formula & symmetry & system & functional & theoretical bandgap energy [eV] \\
\hline
C$_6$H$_4$N$_2$O$_4$ & P2$_1$/c & under 3 GPa pressure & HSE06+D3 & 3.2 \\